When a FeB-type manganese monoboride(211) slab is calculated with r2SCAN, the surface energy is 2.68 J/m².

We ran r2SCAN on Cu$_{2}$CdIn$_{2}$Se$_{5}$ (space group No. 20) and found that its magnetic moment is 0.00 μB per atom.

We ran r2SCAN on Ho$_{3}$Ni$_{6}$Ga$_{2}$ (space group No. 229) and found that its plasma energy in r2SCAN is 2.20 eV, its resistivity at 300 K of a square wire 8 nm wide in r2SCAN is 138.4 μΩ cm, its phonon-limited resistivity at 77 K by Ziman's formula in r2SCAN is 17.55 μΩ cm, its Drude lifetime of the electrons at 300 K is 9.9 fs, its rise of the phonon-limited resistivity with temperature at 300 K in r2SCAN is 0.355 % per K and its ratio of the highest to the lowest resistivity by direction in r2SCAN is 1.00.

When a calcite-type titanium(III) borate(01-12) slab is calculated with r2SCAN, the surface energy is 1.08 J/m².

We ran r2SCAN on ZnIn$_{2}$SnP$_{4}$ (space group No. 121) and found that its magnetic moment is 0.00 μB per atom.

When Pd4Ag3 (space group Immm) is calculated with revTPSS, the volume is 15.4 Å³ per atom.

We ran r2SCAN on Li$_{5}$MoO$_{5}$ (space group No. 12) and found that its volume is 9.3 Å³ per atom.

When TiTa4Nb4 (space group I4/mmm) is calculated with r2SCAN, the density is 11.77 g/cm³, the energy above competing phases is 26 meV/atom, the cohesive energy is 6.89 eV/atom and the states at Fermi level is 1.32 per eV per atom.